First-principles data

compound; case; theory; shortest Zr–O bond length [Å]; maximum Zr–O bond length [Å]; surface–adsorbate Zr–N bond length [Å]
ZrO₂(-111) (monoclinic, hydroxylated, bridging OH at 4.5 nm⁻²); "surface Zr atom (bonded to 6 O, and to N of the adsorbate; 1.5 Å below the adsorbate-free surface's top heavy atom) beside intact adsorbed pyridine, areal coverage of 0.75 per square nanometer"; r²SCAN+rVV10; 2.05; 2.34; 2.51